Simulation summary

As1 Ba1 Bi1 Ca1 Zn1 [Cmc2$_{1}$] was studied in MACE-MPA-0+D3(BJ) (machine-learned potential), where its average volume per atom equals 29.1 A^3/atom.